Q: What does optB88-vdW//rev-vdW-DF2 give for the reaction 2 Al(C2H5)3(g) + 1/3 Ru3(CO)12(g) → RuAl2(s) + 6 C2H4(g) + 4 CO(g) + 3 H2(g) (remark: this method missed its lab check, putting depositions too far uphill)?
A: The reaction energy from total electronic energies is 6.57 eV, the reaction free energy at 200 °C with each gas at 1 bar is -1.24 eV, the reaction free energy at 300 °C with each gas at 1 bar is -2.64 eV and the reaction free energy at 400 °C with each gas at 1 bar is -4.02 eV.

Q: What does RPBE//rev-vdW-DF2 give for the reaction 2 Ni(iPr-dad)2(g) + 3/2 [Al(N(CH3)2)3]2(g) → Ni2Al3(s) + 9 CH3NCH2(g) + 8 CH3CCH(g) + 8 HCN(g) + 33/2 H2(g) (iPr-dad: 1,4-diisopropyl-1,4-diazabutadiene) (remark: this method missed its lab check, putting depositions too far uphill)?
A: The reaction energy from total electronic energies is 35.15 eV, the reaction free energy at 200 °C with each gas at 1 bar is 1.22 eV, the reaction free energy at 300 °C with each gas at 1 bar is -4.67 eV and the reaction free energy at 400 °C with each gas at 1 bar is -10.58 eV.

Task: estimate the RPBE//rev-vdW-DF2 result for the reaction 1/2 [RhCl(CO)2]2(g) + 1/2 H2O(g) → Rh(s) + 1/2 CO2(g) + 3/2 CO(g) + HCl(g) (remark: this method missed its lab check, putting depositions too far uphill).
Answer: reaction energy from total electronic energies 1.35 eV, reaction free energy at 200 °C with each gas at 1 bar -0.07 eV, reaction free energy at 300 °C with each gas at 1 bar -0.33 eV and reaction free energy at 400 °C with each gas at 1 bar -0.59 eV

Task: estimate the optB88-vdW//rev-vdW-DF2 result for the reaction Ti(CH3CH(CH3)O)4(g) + 7/2 N2H4(g) → TiN(s) + 4 CH3C(CH3)O(g) + 6 NH3(g) (remark: this method missed its lab check, putting depositions too far uphill).
Answer: reaction energy from total electronic energies -2.24 eV, reaction free energy at 200 °C with each gas at 1 bar -6.99 eV, reaction free energy at 300 °C with each gas at 1 bar -7.87 eV and reaction free energy at 400 °C with each gas at 1 bar -8.74 eV

Task: estimate the r²SCAN+rVV10//rev-vdW-DF2 result for the reaction W((CH3)3CN)2(N(CH3)2)2(g) + BH3(g) → W(s) + BH2N(CH3)2(g) + HN(CH3)2(g) + 3 C2H4(g) + 2 HCN(g) + 2 H2(g) (remark: this method missed its lab check, putting depositions too far uphill).
Answer: reaction energy from total electronic energies 6.01 eV, reaction free energy at 200 °C with each gas at 1 bar 0.31 eV, reaction free energy at 300 °C with each gas at 1 bar -0.73 eV and reaction free energy at 400 °C with each gas at 1 bar -1.76 eV

Task: estimate the optB88-vdW//rev-vdW-DF2 result for the reaction Ni(iPr-dad)2(g) + 2 H2(g) → Ni(s) + 4 C2H4(g) + 4 HCN(g) + 4 CH4(g) (iPr-dad: 1,4-diisopropyl-1,4-diazabutadiene) (remark: this method missed its lab check, putting depositions too far uphill).
Answer: reaction energy from total electronic energies 6.24 eV, reaction free energy at 200 °C with each gas at 1 bar -1.60 eV, reaction free energy at 300 °C with each gas at 1 bar -3.10 eV and reaction free energy at 400 °C with each gas at 1 bar -4.59 eV

Q: What does RPBE//rev-vdW-DF2 give for the reaction ZrCpCl3(g) + 2 SiH3CH3(g) → ZrSi2(s) + CpH(g) + 2 CH4(g) + 3 HCl(g) (remark: this method missed its lab check, putting depositions too far uphill)?
A: The reaction energy from total electronic energies is 2.74 eV, the reaction free energy at 200 °C with each gas at 1 bar is 1.22 eV, the reaction free energy at 300 °C with each gas at 1 bar is 0.89 eV and the reaction free energy at 400 °C with each gas at 1 bar is 0.56 eV.

Q: What does RPBE//rev-vdW-DF2 give for the reaction Ru(CH2CHCHCH2)(PhEt)(g) + 4 CH3CH2OH(g) → Ru(s) + 4 CH3CHO(g) + 6 C2H4(g) (PhEt: ethylbenzene) (remark: this method missed its lab check, putting depositions too far uphill)?
A: The reaction energy from total electronic energies is 3.03 eV, the reaction free energy at 200 °C with each gas at 1 bar is -1.79 eV, the reaction free energy at 300 °C with each gas at 1 bar is -2.65 eV and the reaction free energy at 400 °C with each gas at 1 bar is -3.50 eV.

Q: What does r²SCAN+rVV10//rev-vdW-DF2 give for the reaction Co(Me-amd)2(g) + 21/10 (CH3)3CNH2(g) → Co(s) + 21/10 CH3C(CH2)NH2(g) + 14/5 CHCNH2(g) + 3/5 N2(g) + 9/2 CH4(g) (Me-amd: N,N'-dimethylacetamidinate) (remark: this method missed its lab check, putting depositions too far uphill)?
A: The reaction energy from total electronic energies is 6.50 eV, the reaction free energy at 200 °C with each gas at 1 bar is 0.78 eV, the reaction free energy at 300 °C with each gas at 1 bar is -0.28 eV and the reaction free energy at 400 °C with each gas at 1 bar is -1.33 eV.

Task: estimate the RPBE//rev-vdW-DF2 result for the reaction HfCpCl3(g) + 5/9 Si3H8(g) → HfSi(s) + 5/9 CpH(g) + 2/3 SiCl2(g) + 10/9 C2H4(g) + 5/3 HCl(g) (remark: this method missed its lab check, putting depositions too far uphill).
Answer: reaction energy from total electronic energies 3.31 eV, reaction free energy at 200 °C with each gas at 1 bar 1.85 eV, reaction free energy at 300 °C with each gas at 1 bar 1.54 eV and reaction free energy at 400 °C with each gas at 1 bar 1.23 eV

Q: What does rev-vdW-DF2 give for the reaction Ir(hfac)(CO)2(g) + 5/2 H2(g) + 5 O2(g) → Ir(s) + 7 CO2(g) + 6 HF(g) (hfac: hexafluoroacetylacetonate) (remark: this method missed its lab check, putting depositions too far uphill)?
A: The reaction energy from total electronic energies is -24.54 eV, the reaction free energy at 200 °C with each gas at 1 bar is -27.31 eV, the reaction free energy at 300 °C with each gas at 1 bar is -27.96 eV and the reaction free energy at 400 °C with each gas at 1 bar is -28.60 eV.

Task: estimate the optB88-vdW//rev-vdW-DF2 result for the reaction HfF₄(gas) + 8 SiH₂I₂(gas) ⟶ HfSi₂(solid) + 4 SiI₄(gas) + 2 SiF₂(gas) + 8 H₂(gas) (remark: this method missed its lab check, putting depositions too far uphill).
Answer: reaction energy from total electronic energies 2.49 eV, reaction free energy at 200 °C with each gas at 1 bar 0.15 eV, reaction free energy at 300 °C with each gas at 1 bar -0.27 eV and reaction free energy at 400 °C with each gas at 1 bar -0.71 eV

Task: estimate the rev-vdW-DF2 result for the reaction Cu(P(CH3)3)(acac)(g) + [AlCl3]2(g) + 2 H2(g) → CuAl(s) + Al(acac)Cl2(g) + P(CH3)3(g) + 4 HCl(g) (acac: acetylacetonate) (remark: this method missed its lab check, putting depositions too far uphill).
Answer: reaction energy from total electronic energies 2.26 eV, reaction free energy at 200 °C with each gas at 1 bar 0.90 eV, reaction free energy at 300 °C with each gas at 1 bar 0.63 eV and reaction free energy at 400 °C with each gas at 1 bar 0.36 eV

Q: What does optB88-vdW//rev-vdW-DF2 give for the reaction Ru(acac)2(CO)2(g) + 6 AlH3(N(CH3)3)(g) → RuAl6(s) + 2 CH3CCC(CH3)O(g) + 6 N(CH3)3(g) + 2 CO(g) + 8 H2(g) + 2 H2O(g) (acac: acetylacetonate) (remark: this method missed its lab check, putting depositions too far uphill)?
A: The reaction energy from total electronic energies is 5.17 eV, the reaction free energy at 200 °C with each gas at 1 bar is -3.96 eV, the reaction free energy at 300 °C with each gas at 1 bar is -5.75 eV and the reaction free energy at 400 °C with each gas at 1 bar is -7.54 eV.

Q: What does r²SCAN+rVV10//rev-vdW-DF2 give for the reaction Co(iPr-amd)2(g) + 2 SiH3CH3(g) → CoSi2(s) + 2 CH3CH(CH3)NCCH2(g) + 2 CH3CN(g) + 2 C2H4(g) + 7 H2(g) (iPr-amd: N,N'-diisopropylacetamidinate) (remark: this method missed its lab check, putting depositions too far uphill)?
A: The reaction energy from total electronic energies is 7.97 eV, the reaction free energy at 200 °C with each gas at 1 bar is -0.17 eV, the reaction free energy at 300 °C with each gas at 1 bar is -1.58 eV and the reaction free energy at 400 °C with each gas at 1 bar is -3.00 eV.

Task: estimate the optB88-vdW//rev-vdW-DF2 result for the reaction Ni(iPr-dad)2(g) + 2 H2(g) + 2 SiH4(g) → NiSi2(s) + 8 C2H4(g) + 4 NH3(g) (iPr-dad: 1,4-diisopropyl-1,4-diazabutadiene) (remark: this method missed its lab check, putting depositions too far uphill).
Answer: reaction energy from total electronic energies 2.00 eV, reaction free energy at 200 °C with each gas at 1 bar -3.56 eV, reaction free energy at 300 °C with each gas at 1 bar -4.78 eV and reaction free energy at 400 °C with each gas at 1 bar -5.97 eV